{"formula": "TaNiSi", "sg": "Pnma", "xc": "r²SCAN+rVV10", "mean formation energy of a set of vacancies [eV]": 2.09}